antipolar orthorhombic (Pbca) HfO2, clamped to the polar phase's (111) plane at -3% biaxial strain, in its own lowest orientation | r²SCAN+rVV10 (remark: not checked against measurements) | energy relative to the polar orthorhombic Pca2_1 film -29.8 meV per formula unit